DFT results

| compound | space group | method | surface energy σ [J/m2] |
|---|---|---|---|
| Ti3NbAl2 (11-20) surface | P-3m1 | DFT-r2SCAN | 2.07 |
| Mg6GaSn2 (001) surface | Immm | DFT-r2SCAN | 0.69 |
| Y2Zn3 (110) surface | Immm | DFT-r2SCAN | 1.28 |
| ZrPtZn5 (102) surface | P4/mmm | DFT-r2SCAN | 1.53 |